Calculated properties

When adsorbed CF₂ on the hydroxylated (-111) surface of monoclinic ZrO₂, with 4.5 bridging OH groups per nm² (adsorbed as the whole molecule, 0.75 per square nanometre) is calculated with r2SCAN+rVV10 (remark: at best metastable, as a reacted form is lower in r2SCAN+rVV10), the shortest bond from adsorbate C to surface Zr is 2.38 Å, the shortest bond from adsorbate F to surface Zr is 2.36 Å, the shortest bond from adsorbate C to surface O is 1.36 Å, the d_min(H···F) for O-H···F hydrogen bonds donated by the surface is 2.04 Å and the largest Δr(C–F) upon adsorption is 0.206 Å.